First-principles data

- BaHfN$_2$ in No. 129, K atom occupying a Ba lattice site ($\mathrm{K_{Ba}}$): DD-RSH-CAM acceptor level (0/−) above E$_v$ 0.26 eV, acceptor level (0/−) below E$_c$ 2.35 eV